Calculated properties

H-terminated Ge(110) except at the reaction site, reaction SbH3(g) → SbH2* + H* (dissociative adsorption) at two bonded surface atoms (bare Ge and bare Ge), surface cell area 1.36 nm² by HSE06-D3(BJ)//r²SCAN+rVV10 with a CCSD(T) cluster correction (remark: not checked against measurements) => precursor-state adsorption energy before reaction (negative = bound) -0.78 eV, ΔE_rxn from the separated reactants to the product -2.26 eV
Si(100)-(2×1), with one F on each dimer atom, etch step Cl2(g) → Cl (on a further Si) + Cl (on a further Si), with the surface's Si-Si parted (the first reaction of Cl2 near the Si-Si back bond of (*Si)SiF3; once the site has reacted with 2 F2), 1.18 nm² cell by HSE06-D3(BJ)//r²SCAN+rVV10 (remark: not checked against measurements) => adsorption energy of the pre-reaction complex (negative if exothermic) -0.23 eV, reaction energy ΔE_r (product relative to isolated reactants) -3.61 eV
hydrogen-covered Si(001) with a (2×1) reconstruction, reaction GaCH3(g) + H* → GaH(CH3)* (insertion in a surface bond) at a surface Ge atom next to Si, 2.36 nm² surface cell by HSE06-D3(BJ)//r²SCAN+rVV10 (remark: not checked against measurements) => energy of adsorption of the unreacted species (exothermic taken as negative) -0.80 eV, ΔE_rxn (separated reactants → product) -1.46 eV
hydroxylated (101) surface of α-cristobalite SiO2, 4.9 OH nm⁻², all single silanols, reaction O-SiPh(OMe)2* + H2O → O-Si(OH)(OMe)2* + C6H6 (co-reactant's ligand exchange; following O-H* + SiPh(OMe)3 → O-SiPh(OMe)2* + MeOH; the grafted Si is bonded to one O of the surface), surface cell area 1.63 nm² by ωB97M-V//r²SCAN+rVV10 with a CCSD(T) cluster correction (remark: not checked against measurements) => precursor-state adsorption energy before reaction (negative = bound) -0.71 eV, reaction energy ΔE, separated reactants → separated products -0.81 eV, reaction energy ΔE, separated reactants → adsorbed products (before desorption) -1.20 eV, energy of desorption of the gaseous product 0.39 eV
otherwise H-covered 4H-SiC(000-1) with bilayer steps, reaction SiHCl3(g) → SiCl3* + H* (dissociative adsorption; SiCl3 goes to the C atom and H to the Si atom) at an atom of a step's edge and the lower terrace's nearest (bare Si and bare C), 2.62 nm² cell by RPBE//r²SCAN+rVV10 (remark: not checked against measurements) => precursor-state adsorption energy before reaction (negative = bound) 0.39 eV, ΔE_rxn from the separated reactants to the product -0.57 eV, reaction energy relative to the separated reactants, product at the best site found -2.52 eV
amorphous Si3N4 with 4.3 NH2 and 4.3 NH per nm², etch step (*N)2SiF2 + HF(g) → (*N)SiF3 + *NH (HF breaking the Si-N back bond, with a neighbouring group of the surface as the proton's relay; once the site has reacted with 1 HF; the site also has a dative bond to *NH), at the Si that starts bonded to F at 1.64, F at 1.68, N at 1.86, N at 1.96 and N at 1.97 Å, whose 1.86 Å bond breaks, 1.16 nm² cell by r²SCAN+rVV10 (remark: not checked against measurements; one patch of a glass that a learned potential made; one site of one small amorphous model; the surface is metastable, as it has a lower form) => adsorption energy of the pre-reaction complex (negative if exothermic) -0.95 eV, reaction energy at the most favourable site found (product relative to separated reactants) -4.16 eV
GaN(0001), with OH on three in four of the top Ga atoms and H2O on the rest, reaction O-H* + HfCl4 → O-HfCl3* + HCl (first ligand exchange), surface cell area 1.05 nm² by ωB97M-V//r²SCAN+rVV10 (remark: not checked against measurements; other bonds change too; the polar slab has an unscreened field) => precursor-state adsorption energy before reaction (negative = bound) -2.40 eV, reaction energy ΔE, separated reactants → separated products -1.61 eV, reaction energy ΔE, separated reactants → adsorbed products (before desorption) -1.91 eV, energy of desorption of the gaseous product 0.30 eV